DFT results

r2SCAN meta-GGA gives the (11-20) facet of hexagonal Ti2GaAs3 (space group P-6m2) (film thickness 3.6 Å) (remark: doubtful: it includes the strain energy of another functional's geometry) a surface energy of 0.75 J/m². SevenNet-0 (machine-learned potential) predicts that an aluminum substitutional on silicon in tetragonal YRu2Si2 (space group I4/mmm) (site fraction 1/10) has a substitution energy of 0.87 eV. In the lab, bulk AlF3 (R-3c) shows a band gap of 11.0 eV (approximate value). HSE03 gives the (10-10) facet of α-AlF3 (space group R-3c) (film thickness 7.1 Å) a calculated smallest direct gap of 8.000 eV. revPBE predicts that Al3GaSb4 (space group P-43m) has a formation energy of -0.19 eV per atom. DFT (PBEsol) predicts that a neutral manganese-on-gallium antisite in cubic MnGa4 (space group Im-3m) (30-atom supercell) has a mean outward shift of the defect site's first shell of neighbours of 0.059 Å and a largest shift of a host atom of 0.180 Å. r²SCAN+D3(BJ) predicts that a nanosheet of hexagonal Ga2TeSe (space group P63mc) (number of layers: 1) has a hole mass (harmonic mean over directions) of 0.202 m_e. DFT (PBE) predicts that AgCuBr2 (space group P3m1) has a lowest optical phonon at the zone centre (negative if imaginary) of 24.92 cm⁻¹. DFT (PBEsol) gives the (010) facet of monoclinic GeSiN2O (space group Cc) (film thickness 8.5 Å) a calculated band gap of 2.37 eV.